When InAl4AsSb4 (Imm2) (lattice fixed to that of GaAl4AsSb4) is calculated with evGW0@PBEsol, the computed bandgap is 1.6 eV.
When C2N2S3 (Pnma) is calculated with HSE06+D3, the computed bandgap is 3.9 eV.